DD-r2SCAN run on α-quartz SiO2 [P3221], F on O's site next to Hf on Si's site, net spin 1 μB at charge 0 and 0 μB at charge -1, in a metastable form at charge -1 (remark: it has rearranged away from the named sites; one charge is never the lowest (negative U); one vibration describes it poorly; such values missed their lab check) finished: Huang–Rhys factor in charge state 0, starting from the geometry of charge state -1 = 68, effective phonon energy ħΩ in charge state 0, along the 0/-1 configuration coordinate = 25 meV, Huang–Rhys factor in charge state -1, starting from the geometry of charge state 0 = 73, effective phonon energy ħΩ in charge state -1, along the 0/-1 configuration coordinate = 26 meV, emission linewidth at 0 K for electron capture by the 0 charge state = 0.67 eV, emission FWHM at 0 K for hole capture in charge state -1 = 0.63 eV